DFT results

Formula & Case & Theory & Remark & Result \\
\hline
low-density amorphous InGaZnO$_{4}$ (5.24 g/cm³) & O atom (of those within 4 Å) whose 1s level changes most at interstitial H (charge -1) & HSE06 on r²SCAN geometries & such values missed their lab check; a learned potential made the glass; some sites aren't minima in HSE06; some sites include a lasting rearrangement of the glass; most sites probably have a lower form & mean magnitude of the ¹⁷O quadrupolar coupling constant C_Q over the 3 sites coordinated by 1 In and 2 Ga 5.27 MHz; size of the quadrupole coupling C_Q of ¹⁷O (mean over the 4 sites where it's bonded to 1 In, 1 Ga and 1 Zn) 4.38 MHz; size of the quadrupole coupling C_Q of ¹⁷O (mean over the 3 sites where it's bonded to 1 In, 1 Ga and 2 Zn) 3.30 MHz \\
amorphous 2:2:1 indium-gallium-zinc oxide & O atom (of those within 4 Å) whose 1s level changes most at interstitial H (charge -1) & LAK on r²SCAN geometries & such values missed their lab check; a learned potential made the glass; some sites aren't minima in HSE06; some sites include a lasting rearrangement of the glass; most sites probably have a lower form & ¹⁷O NMR quadrupolar coupling magnitude abs(C_Q), averaged over 32 sites 3.79 MHz; minimum magnitude of the ¹⁷O quadrupolar coupling constant C_Q over 32 sites 1.23 MHz; largest absolute ¹⁷O NQCC (C_Q) of 32 oxygen sites 5.79 MHz; 1σ width of the distribution of oxygen-17 quadrupolar coupling (C_Q) magnitudes over 32 sites 1.33 MHz; mean magnitude of the ¹⁷O quadrupolar coupling constant C_Q over the 3 sites coordinated by 2 In and 1 Ga 4.61 MHz; size of the quadrupole coupling C_Q of ¹⁷O (mean over the 3 sites where it's bonded to 3 In) 4.61 MHz \\
amorphous In-Ga-Zn oxide (In:Ga:Zn = 1:3:2) & O atom (of those within 4 Å) whose 1s level changes most at an O vacancy (charge +2) & r²SCAN & such values missed their lab check; a learned potential made the glass; some sites include a lasting rearrangement of the glass & ¹⁷O NMR quadrupolar coupling magnitude abs(C_Q), averaged over 19 sites 4.32 MHz; minimum magnitude of the ¹⁷O quadrupolar coupling constant C_Q over 19 sites 1.90 MHz; largest absolute ¹⁷O NQCC (C_Q) of 19 oxygen sites 6.33 MHz; 1σ width of the distribution of oxygen-17 quadrupolar coupling (C_Q) magnitudes over 19 sites 1.27 MHz; mean magnitude of the ¹⁷O quadrupolar coupling constant C_Q over the 5 sites coordinated by 2 Ga and 1 Zn 4.62 MHz; size of the quadrupole coupling C_Q of ¹⁷O (mean over the 3 sites where it's bonded to 3 Ga) 4.98 MHz \\
amorphous 3:1:2 indium-gallium-zinc oxide & hydroxyl's O at interstitial H (charge +1) & r²SCAN & such values missed their lab check; a learned potential made the glass; some sites aren't minima in HSE06; some sites include a lasting rearrangement of the glass & ¹⁷O NMR quadrupolar coupling magnitude abs(C_Q), averaged over 22 sites 5.37 MHz; minimum magnitude of the ¹⁷O quadrupolar coupling constant C_Q over 22 sites 2.44 MHz; largest absolute ¹⁷O NQCC (C_Q) of 22 oxygen sites 6.91 MHz; 1σ width of the distribution of oxygen-17 quadrupolar coupling (C_Q) magnitudes over 22 sites 1.10 MHz; size of the quadrupole coupling C_Q of ¹⁷O (mean over the 3 sites where it's bonded to 2 In) 5.69 MHz; mean magnitude of the ¹⁷O quadrupolar coupling constant C_Q over the 7 sites coordinated by 2 In and 1 Zn 5.42 MHz \\
amorphous 1:2:1 indium-gallium-zinc oxide & O atom (of those within 4 Å) whose 1s level changes most at an O vacancy holding two H (charge 0) & r²SCAN & such values missed their lab check; a learned potential made the glass; some sites include a lasting rearrangement of the glass & ¹⁷O NMR quadrupolar coupling magnitude abs(C_Q), averaged over 4 sites 3.44 MHz; minimum magnitude of the ¹⁷O quadrupolar coupling constant C_Q over 4 sites 1.95 MHz; largest absolute ¹⁷O NQCC (C_Q) of 4 oxygen sites 5.06 MHz; 1σ width of the distribution of oxygen-17 quadrupolar coupling (C_Q) magnitudes over 4 sites 1.32 MHz \\
amorphous indium gallium oxide with an atomic In:Ga ratio of 1:2 & hydroxyl's O at interstitial H (charge -1; with two electrons trapped on metals) & r²SCAN & such values missed their lab check; a learned potential made the glass; some sites may ionize in a larger cell; most sites include a lasting rearrangement of the glass; most sites are probably less stable than at charge +1 & ¹⁷O NMR quadrupolar coupling magnitude abs(C_Q), averaged over 8 sites 5.88 MHz; minimum magnitude of the ¹⁷O quadrupolar coupling constant C_Q over 8 sites 4.69 MHz; largest absolute ¹⁷O NQCC (C_Q) of 8 oxygen sites 6.74 MHz; 1σ width of the distribution of oxygen-17 quadrupolar coupling (C_Q) magnitudes over 8 sites 0.70 MHz \\
amorphous indium zinc oxide with an atomic In:Zn ratio of 1:5 & O atom (of those within 4 Å) whose 1s level changes most at an O vacancy (charge 0) & HSE06 on r²SCAN geometries & such values missed their lab check; a learned potential made the glass; some sites may ionize in a larger cell & ¹⁷O NMR quadrupolar coupling magnitude abs(C_Q), averaged over 8 sites 2.86 MHz; minimum magnitude of the ¹⁷O quadrupolar coupling constant C_Q over 8 sites 1.33 MHz; largest absolute ¹⁷O NQCC (C_Q) of 8 oxygen sites 4.46 MHz; 1σ width of the distribution of oxygen-17 quadrupolar coupling (C_Q) magnitudes over 8 sites 1.15 MHz; mean magnitude of the ¹⁷O quadrupolar coupling constant C_Q over the 3 sites coordinated by 1 In and 3 Zn 3.45 MHz; size of the quadrupole coupling C_Q of ¹⁷O (mean over the 3 sites where it's bonded to 4 Zn) 2.25 MHz \\
amorphous 1:3:6 indium-gallium-zinc oxide & O atom (of those within 4 Å) whose 1s level changes most at an O vacancy (charge +2) & r²SCAN & such values missed their lab check; a learned potential made the glass; some sites aren't minima in HSE06; some sites include a lasting rearrangement of the glass & size of the quadrupole coupling C_Q of ¹⁷O (mean over the 4 sites where it's bonded to 1 In, 1 Ga and 2 Zn) 2.74 MHz \\
amorphous gallium zinc oxide with an atomic Ga:Zn ratio of 1:1 & hydroxyl's O at interstitial H (charge +1) & r²SCAN & such values missed their lab check; a learned potential made the glass; some sites include a lasting rearrangement of the glass & ¹⁷O NMR quadrupolar coupling magnitude abs(C_Q), averaged over 7 sites 5.71 MHz; minimum magnitude of the ¹⁷O quadrupolar coupling constant C_Q over 7 sites 4.23 MHz; largest absolute ¹⁷O NQCC (C_Q) of 7 oxygen sites 7.25 MHz; 1σ width of the distribution of oxygen-17 quadrupolar coupling (C_Q) magnitudes over 7 sites 1.05 MHz \\
amorphous-phase Ga$_{2}$O$_{3}$ & O atom (of those within 4 Å) whose 1s level changes most at an O vacancy (charge +2) & LAK on r²SCAN geometries & such values missed their lab check; a learned potential made the glass; some sites aren't minima in HSE06; some sites include a lasting rearrangement of the glass & ¹⁷O NMR quadrupolar coupling magnitude abs(C_Q), averaged over 16 sites 5.32 MHz; minimum magnitude of the ¹⁷O quadrupolar coupling constant C_Q over 16 sites 3.38 MHz; largest absolute ¹⁷O NQCC (C_Q) of 16 oxygen sites 7.37 MHz; 1σ width of the distribution of oxygen-17 quadrupolar coupling (C_Q) magnitudes over 16 sites 1.13 MHz \\
amorphous 4:2:3 indium-gallium-zinc oxide & hydroxyl's O at interstitial H (charge +1) & HSE06 on r²SCAN geometries & such values missed their lab check; a learned potential made the glass; some sites aren't minima in HSE06; some sites include a lasting rearrangement of the glass & ¹⁷O NMR quadrupolar coupling magnitude abs(C_Q), averaged over 23 sites 5.25 MHz; minimum magnitude of the ¹⁷O quadrupolar coupling constant C_Q over 23 sites 3.23 MHz; largest absolute ¹⁷O NQCC (C_Q) of 23 oxygen sites 6.84 MHz; 1σ width of the distribution of oxygen-17 quadrupolar coupling (C_Q) magnitudes over 23 sites 1.08 MHz; mean magnitude of the ¹⁷O quadrupolar coupling constant C_Q over the 6 sites coordinated by 2 In and 1 Zn 4.84 MHz; size of the quadrupole coupling C_Q of ¹⁷O (mean over the 3 sites where it's bonded to 3 In) 5.83 MHz \\
amorphous In-Zn oxide (In:Zn = 2:1) & hydroxyl's O at interstitial H (charge +1) & r²SCAN & such values missed their lab check; a learned potential made the glass; some sites include a lasting rearrangement of the glass & ¹⁷O NMR quadrupolar coupling magnitude abs(C_Q), averaged over 8 sites 4.93 MHz; minimum magnitude of the ¹⁷O quadrupolar coupling constant C_Q over 8 sites 3.51 MHz; largest absolute ¹⁷O NQCC (C_Q) of 8 oxygen sites 5.69 MHz; 1σ width of the distribution of oxygen-17 quadrupolar coupling (C_Q) magnitudes over 8 sites 0.75 MHz \\